Calculated properties

With HSE, we obtain for monoclinic Cs2NbF7 (C2/c, no. 15) a calculated band gap of 6.7 eV.

Calculations on orthorhombic La2NiGaSi2 (Imm2, no. 44) with r²SCAN yield a bulk modulus of 89 GPa.

With r²SCAN, we obtain for orthorhombic Hf2PtZn (Amm2, no. 38) a mean interband ε2 from 800 to 2500 nm of 36.

Calculations on monoclinic CrNb2Se4 (C2/m, no. 12) with r²SCAN yield an electrons per atom (filled shells, Cr 3d) of 4.8, a band centre from the Fermi level (filled shells, Cr 3d) of -2.33 eV, an electrons per atom (filled shells, Nb 4d) of 4.2, a band centre from the Fermi level (filled shells, Nb 4d) of -2.57 eV, an electrons per atom (filled shells, Se 4p) of 4.5 and a band centre from the Fermi level (filled shells, Se 4p) of -3.81 eV.

With r2SCAN+rVV10, we obtain for monoclinic LiPb2BiSe4 (P2/m, no. 10) an energy above hull of 29 meV/atom, a cohesive energy of 3.37 eV/atom, a density of 7.43 g/cm³ and a formation energy with spin-orbit coupling of -0.639 eV/atom.

With r²SCAN, we obtain for hexagonal RbSrBO3 (P6_3/mmc, no. 194) a volume of 16 Å³/atom.

With r2SCAN+U, we obtain for monoclinic SrCr(AsO4)2 (C2/m, no. 12) a mean spins with what they induce (Cr) of 2 μB.

With r²SCAN, we obtain for orthorhombic RbMgAlF6 (Imma, no. 74) a mean Bader charge (Rb) of 0.94 e, a mean Bader charge (Mg) of 1.80 e, a mean Bader charge (Al) of 2.64 e and a mean Bader charge (F) of -0.90 e.

With r²SCAN, we obtain for orthorhombic Au2Sn (Pnma, no. 62) a resistivity times mean free path along worst axis of 12.9 ×10⁻¹⁶ Ω m².

With r²SCAN, we obtain for orthorhombic SrLaPt2In4 (Amm2, no. 38) a volume of 24 Å³/atom.

Calculations on orthorhombic BiCm3O7 (Cmcm, no. 63) with r²SCAN yield a net moment of 0.00 μB per formula unit.

With HSE, we obtain for SrLa2O4 (Fd-3m) a calculated band gap of 5.1 eV.

With HSE, we obtain for tetragonal Rb2CuFe(CN)6 (I4/mmm, no. 139) a sizes of the largest moments within atomic spheres (Cu) of 0.79 μB.

Calculations on tetragonal Mn3Pd4Al (I4/mmm, no. 139) with r²SCAN yield a permittivity at 633 nm (ε1) of -0.80 and a permittivity at 633 nm (ε2) of 22.

Calculations on tetragonal SrPtSnSi2 (I4mm, no. 107) with r²SCAN yield a mean interband ε2 from 800 to 2500 nm of 29.

Calculations on tetragonal La5Cu2Zn (I4/mcm, no. 140) with r²SCAN yield a states at the Fermi level per eV per atom of its element (La 5d) of 1.13, a states at the Fermi level per eV per atom of its element (La 4f) of 0.12, a states at the Fermi level per eV per atom of its element (Cu 3d) of 0.12 and a states at the Fermi level per eV per atom of its element (Zn 3d) of 0.014.